| formula | symmetry | system | method | remark | result |
|---|---|---|---|---|---|
| NiAgCd2 | Fm-3m | (110) surface | RPBE | relaxed again to a volume 8% larger than its try's | CO adsorption energy using the revised PBE functional of Hammer, Hansen and Nørskov -1.32 eV |
| Ru3GaGe2 | Cmmm | (010) surface | RPBE | - | CO adsorption energy using the revised PBE functional of Hammer, Hansen and Nørskov -1.85 eV |
| Sn2SbTe (0001) surface | R-3m, rhombohedral | - | RPBE | - | CO adsorption energy using the revised PBE functional of Hammer, Hansen and Nørskov -0.01 eV; COOH adsorption energy using the revised PBE functional of Hammer, Hansen and Nørskov 0.78 eV; CO adsorption energy minus COOH adsorption energy using the RPBE functional -0.79 eV |
| FePd | P4/nmm | (001) surface, slab: large | RPBE | - | CO adsorption energy using the revised PBE functional of Hammer, Hansen and Nørskov -0.94 eV |
| LiSc2Te4 (0001) surface | R-3m, rhombohedral | - | RPBE | - | CO adsorption energy using the revised PBE functional of Hammer, Hansen and Nørskov -0.01 eV; COOH adsorption energy using the revised PBE functional of Hammer, Hansen and Nørskov 0.13 eV; CO adsorption energy minus COOH adsorption energy using the RPBE functional -0.15 eV |
| Pd3Zn23 (11-20) surface | R3m, rhombohedral | slab: large | RPBE | relaxed again to a volume 9% larger than its try's | CO adsorption energy using the revised PBE functional of Hammer, Hansen and Nørskov -0.51 eV |
| Nb4N5 | I-4m2 | (001) surface, slab: large | RPBE | - | CO adsorption energy using the revised PBE functional of Hammer, Hansen and Nørskov -0.46 eV |
| RuOs | P-6m2 | (0001) surface | RPBE | - | CO adsorption energy using the revised PBE functional of Hammer, Hansen and Nørskov -1.70 eV |